First-principles data

cubic Mg3CdTe4 (space group No. 215), tin replacing cadmium, an ordered alloy, with the pure elements as reservoirs by DFT-HSE06 (remark: not checked against measurements) -> formation energy ΔEf with the Fermi level at the center of the bandgap 1.61 eV, favoured charge state with the Fermi energy at the middle of the band gap 0.00 e, energy of formation for net charge +2 with the electron chemical potential at the VBM -0.46 eV, energy of formation for net charge +1 with the electron chemical potential at the VBM 0.36 eV, energy of formation for net charge 0 with the electron chemical potential at the VBM 1.61 eV
corundum (Al2O3), platinum replacing aluminum by DFT-r2SCAN -> QTAIM charge of the Pt atom with the defect in the -5 charge state -1.59 e
hydroxylated m-ZrO2(-111) at a bridging OH coverage of 4.5 nm⁻², N atom (bonded to 2 C and Sn, and to Zr of the surface; one of 2 alike) of intact adsorbed Sn(NMe2)4, coverage 0.75 per nm² by r²SCAN on r²SCAN+rVV10 geometries (remark: a bond of the surface opens) -> Bader atomic charge q(N) in the electronic ground state -1.24 e, atoms-in-molecules (AIM) charge on N with the core vacancy present and its charge counted -1.18 e, Bader electrons gained by the adsorbate upon core-hole creation (overestimates the charge transfer) 0.19, range of initial-state N 1s core-level shifts among like atoms (max − min) 0.19 eV
a single Pb adatom on monolayer MoTe2 by transition-state theory on rev-vdW-DF2 (remark: the same calculation in r2SCAN+rVV10 missed its lab check on barriers; the prefactor is assumed, and may be tenfold off; only a scale, as the barrier is under 3 kT) -> hopping rate per path in the easiest direction at 100 °C 4.9e+11 s⁻¹, hopping rate per path in the easiest direction at 250 °C 1.5e+12 s⁻¹, hopping rate per path in the easiest direction at 400 °C 3e+12 s⁻¹
reaction Ir(EtCp)(cod)* → Ir(EtCp)* + cod* on Ir(211) precovered with 7.7 NH per nm², 1.82 nm² cell, cod: 1,5-cyclooctadiene by rev-vdW-DF2 (remark: this method missed its lab check on clean surfaces' barriers; the path may rise further; only an estimate, as no saddle converged) -> transition-state energy referenced to the vapour-phase reactant 1.31 eV
amorphous In-Ga-O with In:Ga = 1:1, O atom (bonded to 3 In at 2.10 to 2.12 Å), defect-free, quenched sample 5 by r²SCAN with semicore states (remark: such values missed their lab check; a learned potential made the glass) -> C_Q (e²qQ/h) of ¹⁷O 4.68 MHz
hexagonal GaN, zinc replacing gallium paired with fluorine replacing nitrogen, charge +1 by DFT-r2SCAN -> N Bader charge (mean of 3 atoms, 2.5 Å from defect centre) -1.59 e, Ga Bader charge (mean of 3 atoms, 2.7 Å from defect centre) 1.63 e, N Bader charge (mean of 3 atoms, 3.3 Å from defect centre) -1.60 e, Ga Bader charge (mean of 2 atoms, 3.8 Å from defect centre) 1.62 e, N Bader charge (mean of 2 atoms, 3.8 Å from defect centre) -1.61 e, Ga Bader charge (mean of 2 atoms, 4.0 Å from defect centre) 1.61 e
the aqueous equilibrium [VO(H2O)5]²⁺ + C3H2O4²⁻ ⇌ [VO(C3H2O4)(H2O)3] + 2 H2O, ligand, in any protonation state: malonate by ωB97M-V/C-PCM//B3LYP-D4 with no outer waters (remark: the same calculation in ωB97M-V/SMD missed its lab check) -> base-10 logarithm of the binding constant K at 25 °C 33.3
tetragonal IrO2 (space group No. 136), vacancy-mediated zinc diffusion, on Ir's site, paired with a vacancy of Ir, rich limits set by the pure elements or spontaneous vacancies, ignoring other compounds by PBEsol on r²SCAN geometries (remark: the same calculation in r2SCAN missed its lab check; a structure wasn't relaxed in its final electronic state; diffusion in real samples may be far faster) -> diffusion activation energy at the equilibrium vacancy concentration under Ir-rich conditions 7.11 eV, diffusion activation energy at the equilibrium vacancy concentration under O-rich conditions 4.46 eV
4H-SiC, carbon-site vacancy paired with fluorine replacing carbon, on the quasi-cubic site of C and the quasi-cubic site of C, net spin 0 μB at charge +1 and 1 μB at charge 0, in a metastable form at charge +1 by DFT-HSE06 -> ΔQ (+1/0) 3.25 amu^½ Å, ΔR_max between charge states +1 and 0 0.64 Å
substrate-free Hf0.5Zr0.5O2 film 8 cation layers thick, cut parallel to the (011) plane of the monoclinic P21/c crystal, Hf and Zr in alternate planes, with 3 NH3 taken up on each face per 38 Å² cell by one-shot HSE06 on r²SCAN+rVV10 orbitals and geometries (remark: not checked against measurements; sensitive to the arrangement of H; the k-mesh can miss a band edge) -> χ (from bulk CBM, face with higher E_vac) -0.26 eV, bulk-referenced electron affinity (lower-vacuum-level side) -0.33 eV
a free-standing (010) film of 6 cation layers cut from polar orthorhombic (Pmn21) HfO2, indexed on a 3.4 × 5.1 × 3.8 Å cell, with 2 H2O taken up on each face per 26 Å² cell by r²SCAN+rVV10 (remark: not checked against measurements) -> average surface M–O_2c bond length 1.98 Å, average Bader charge of 2-fold coordinated surface O -1.24 e, average surface M–O_4c bond length 2.21 Å, average Bader charge of 4-fold coordinated surface O -1.35 e, mean bond distance from surface OH to its 2 neighbouring cations 2.24 Å, Bader group charge averaged over surface OH species with 2-fold cation coordination -0.69 e
amorphous In-Ga-O with In:Ga = 1:5, O atom (bonded to 2 Ga; 3.69 Å from the defect) at interstitial H (charge +1; as a hydroxyl; nearest metals Ga at 2.3 Å, Ga at 2.5 Å, Ga at 2.5 Å, Ga at 2.7 Å and Ga at 3.2 Å) by HSE06 on r²SCAN geometries (remark: such values missed their lab check; a learned potential made the glass) -> C_Q (e²qQ/h) of ¹⁷O -6.92 MHz
reaction SiH2I2* → SiH2I* + I* on Si-terminated MnP-type RhSi(011) (axes b < a < c) precovered with 4.4 PF3 per nm², 1.58 nm² cell by optB88-vdW//rev-vdW-DF2 (remark: not checked against measurements) -> reaction energy E_rxn, non-interacting separate adsorbates -0.19 eV
NiSi (space group Pnma), free-standing 1.11 nm thick (001) film, 16 atomic layers, both faces Si-terminated and cut 0.59 Å above the next Ni layer, with 5.9 Cl atoms/nm² adsorbed in an ordered layer on the top face by DFT-r2SCAN -> separation of atomic planes 1 and 2 from the top after relaxation 0.641 Å, separation of atomic planes 2 and 3 from the top after relaxation 0.598 Å, separation of atomic planes 3 and 4 from the top after relaxation 0.448 Å
Si-terminated HfSi(210) slab with CO adsorbed (bulk axes b < c < a) by detailed balance with unit sticking on RPBE//rev-vdW-DF2 (remark: the same calculation in rev-vdW-DF2 missed its lab check on binding energies) -> desorption rate constant at 200 °C, log10(k/s⁻¹) 8.1, desorption rate constant at 300 °C, log10(k/s⁻¹) 9.6, desorption rate constant at 400 °C, log10(k/s⁻¹) 10.5
zincblende BP, iron replacing boron by DFT-HSE06 (remark: unreliable, as a larger cell changes the relaxation energy greatly; this method missed its lab check on levels) -> Franck-Condon shift dFC for capture of an electron by a center of charge +1 0.26 eV
AlN(0001) with 0.75 F per top-layer Al atom, Al atom (bonded to 3 Cl, and to 2 F of the surface) of intact adsorbed AlCl3, coverage 1.00 per nm² by PBEsol ΔSCF on r²SCAN+rVV10 geometries (remark: its lab check passed, but had no case like this; the slab has an unscreened polarization field; partly dissociated, with a bond stretched by over 18%; the slab's own field lowers the top's lines by roughly 0.55 eV against the substrate's; its calibration, in a metal, may not carry over; at best metastable, as a reacted form is lower; a bond of the surface opens) -> Al 2p3/2 core ionization energy (relative to the vacuum level of the surface with no adsorbate, calibrated using one experimental peak) 82.14 eV
amorphous In-Ga-Zn oxide (In:Ga:Zn = 1:3:2), O atom (bonded to 1 In and 2 Ga; 2.62 Å from the defect) at interstitial H (charge -1; as H on metal; nearest metals In at 1.8 Å, In at 2.3 Å, Ga at 2.4 Å, Ga at 2.7 Å and Ga at 3.1 Å) by DFT-r2SCAN (remark: not checked against measurements; a learned potential made the glass; usually not the lowest form at this charge; includes a lasting rearrangement of the glass; without the cell's charged background, about 0.2 eV higher per unit of positive charge; with the core hole its sign may differ) -> ΔEB(O 1s, initial state) with respect to the pristine-film O average 0.03 eV, O 1s binding energy shift without final-state effects, relative to the same atom in the absence of the defect 0.03 eV
polar orthorhombic (Pca21) HfO2 with Mg on 3.12% of the cation sites and W on 3.12% of the cation sites, stress-free, one quasi-random Hf30MgWO64 cell by r²SCAN+rVV10 -> mean BEC of Mg 2.41 e, mean BEC of Hf 5.21 e, mean BEC of W 6.69 e, mean BEC of O -2.58 e
otherwise adsorbate-free Si(001)-(2×1), reaction F* + H* → HF(g) (recombinative desorption) at neighbouring atoms of two dimers in one row (Si-F and Ge-H), 2.36 nm² cell by r²SCAN+rVV10 (remark: its k-points omit Γ, so the gap may be too wide; the reference surface relaxed to a lower form) -> theoretical thin-slab band gap including surface states before the reaction 0.59 eV, theoretical gap between the highest occupied and lowest unoccupied levels of the thin slab at the transition state (surface states included) 0.50 eV, theoretical final-state band gap Eg of the thin slab (with surface states, without any gas-phase product) 0.59 eV
amorphous In-Ga-Zn-O (In:Ga:Zn = 1:1:2), O atom (bonded to 3 In and 1 Zn; 3.74 Å from the defect) at interstitial H (charge -1; as a hydroxyl; nearest metals Ga at 2.3 Å, Ga at 2.4 Å, In at 2.8 Å, In at 2.8 Å and Zn at 2.9 Å) by HSE06 on r²SCAN geometries (remark: such values missed their lab check; a learned potential made the glass; it may ionize in a larger cell; metals trap two of the electrons, and in HSE06 such forms are almost never as stable as charge +1; includes a lasting rearrangement of the glass; the sign means little, as η is near 1) -> C_Q (e²qQ/h) of ¹⁷O 2.59 MHz
Zn substituting for Al at the Σ5 (310)[001] symmetric tilt grain boundary in θ-CuAl2, 1.1 solute atoms per nm² by r²SCAN + Landauer transport (remark: this method missed its lab check on pure metals' clean boundaries; may include another fault beside the boundary; may not be converged) -> solute-induced increase in specific grain boundary resistance 0.011 fΩ m², ASR (area-specific resistance) 0.513 fΩ m², average reflection probability R 32.2 %, area-normalised Landauer conductance, G/A 0.6275 ×10¹⁵ S/m²
cubic Y2O3, bismuth replacing yttrium, on the Y site with 6 O neighbours at a mean 2.28 Å, net spin 0 μB at charge +2 and 1 μB at charge +1 by DFT-r2SCAN (remark: one charge is never the lowest (negative U); the host also self-traps holes; such barriers missed their lab check, and real ones can be far lower) -> hole capture barrier Eb (classical, CCD, initial charge state q = +1) 0.00 eV, Marcus barrier for valence-band hole capture by the +1 charge state 0.00 eV
Si(100)-(2×1) slab fully I-capped at the dimers, one I per dimer atom, etch step (*Si)2(*SiI)SiI → the surface without it + SiI2(g) (SiI2 leaving, with its neighbour's I), 1.18 nm² cell by transition-state theory on RPBE//r²SCAN+rVV10 (remark: r2SCAN+rVV10 missed its lab check on barriers; for the first to leave a perfect terrace; includes the strain of a crowded layer; the saddle may be that of another motion) -> log10 of the first-order rate constant k (s⁻¹) for crossing the barrier at 25 °C -36.6, log10 of the first-order rate constant k (s⁻¹) for crossing the barrier at 250 °C -14.6, log10 of the first-order rate constant k (s⁻¹) for crossing the barrier at 600 °C -2.8
Si2CN4 (space group Aea2), B on Si's site by DFT-HSE06 (remark: the host's gap may be too narrow; not checked against measurements) -> trap level Et − Ev (-/0) 1.11 eV
amorphous SiO2 with OH (rearranged, 2.8 HF adsorbed per nm²), removal of one surface atom as H2O(g), 1.45 nm² cell by RPBE//r²SCAN+rVV10 (remark: not checked against measurements; a rebuilt layer, which a real surface needn't reach; an upper bound; one patch of a glass that a learned potential made) -> lowest-energy removal cost among the sites examined, any ligands taken off the surface 0.34 eV
BAs (F-43m) with 3.12% of the B atoms replaced by Mg (1.1×10²¹ cm⁻³), periodic array of neutral dopants, at the undoped r2SCAN lattice, no spin-orbit coupling by HSE06 on r²SCAN geometries (remark: not checked against measurements) -> free-hole-to-acceptor ratio p/NA 1, theoretical host Eg without dopants 1.820 eV
3C polytype of SiC (F-43m) with oxygen substituting for 6.25% of the silicon at a dopant density of 3.0×10²¹ cm⁻³, periodic array of neutral dopants, at the undoped r2SCAN lattice, site symmetry mm2, no spin-orbit coupling by LAK on r²SCAN geometries (remark: not checked against measurements) -> theoretical mean energy of the in-gap dopant band (minority spin, VBM = 0) 2.03 eV, theoretical bottom of the dopant-induced minority-spin band in the bandgap, referenced to the top of the valence band 1.76 eV, theoretical minority-spin in-gap impurity band maximum above the valence band edge 2.20 eV, in-gap impurity band (IB) occupancy for minority spin 0.0 %, fraction of the minority-spin in-gap impurity band localized on O 9 %, in-gap IB weight on the NN atoms of O (minority spin, ↓) 46 %
polar Pca2₁ HfO2 with cation-site fractions of 3.12% Si and 3.12% Ce, stress-free, one quasi-random Hf30SiCeO64 cell, uniform polarization reversal through the tetragonal structure by DFT-PBEsol (remark: the same calculation in r2SCAN+rVV10 missed its lab check; the tetragonal structure is distorted; real films switch at far lower fields) -> intrinsic coercive field from max. dE/dP along the path, forward switching 13.7 MV/cm, intrinsic coercive field from the maximum slope of the switching path, backward 12.7 MV/cm
zincblende AlAs (space group No. 216), hydrogen interstitial paired with oxygen replacing arsenic, charge +2, Cs symmetry, local vibrational mode: the 2nd highest of 7, a bend or wag of H across its bond to O by PBEsol at r²SCAN's lattice -> harmonic wavenumber for a supercell of 64 lattice sites with single-k-point sampling 1044 cm⁻¹
Al2Se3 analogue of monolayer α-In2Se3, in a form with sixfold metals and the middle anion off-centre, on its own relaxed lattice by r²SCAN+rVV10 (remark: not checked against measurements) -> ΔE_tot w.r.t. the polar polymorph 98.08 meV per 5-atom cell